Computed values

Q: What does B2GP-PLYP-D3(BJ)//ωB97X-D3(BJ) give for the gas-phase dissociative ionization e⁻ + AsHPh → AsH⁺ + Ph + 2 e⁻ (remark: not checked against measurements)?
A: The reaction threshold energy from thermochemistry at 0 K is 12.56 eV.

Task: estimate the r²SCAN-D4//ωB97X-D3(BJ) result for dissociative electron ionisation of isolated Hf(NH2)2 (products: Hf(NH2), NH2⁺, 2 e⁻) (remark: not checked against measurements; the spin-orbit correction may lower a closed shell slightly too much).
Answer: reaction threshold energy from thermochemistry at 0 K 15.26 eV